Calculations on ordered K0.5Li0.5BiO3 in R32, No. 155 with SevenNet-l3i5 (machine-learned potential) yield a volume of 14.2 Å³/atom.

With PBE, we obtain for Mg4SSeTe2 in Imm2 an energy relative to the P4/mmm order of -22.00 meV/atom.

Experimentally, NbYO4 (C2/c) at ambient pressure has an optical gap of 4.1 eV (absorbance spectrum). Calculations on NbYO4 in P-4m2, No. 115 (at 1.5 GPa) with HSE06@PBE yield a calculated smallest direct gap of 4.252 eV.

With LDA, we obtain for ordered CsAlBr1.5Cl1.5 in Fmm2, No. 42 a volume of 28.7 Å³/atom.

With PBEsol, we obtain for ordered W0.5Mo0.5 in Cmmm, No. 65 (remark: without LO-TO splitting) a highest zone-center phonon frequency of 252 cm-1.

Calculations on Ba2HfZrO6 in P4/mmm (at 1.5 GPa) with vdW-DF yield a mean electron effective mass of 0.50 m_e.

Calculations on NbAg3Se4 in Imm2, No. 44 with PBE yield a density of states within about 0.4 eV of the Fermi level of 0.310 states/eV per atom.

With PBEsol, we obtain for CdPbPSb in R3m a volume of 31.5 Å³/atom.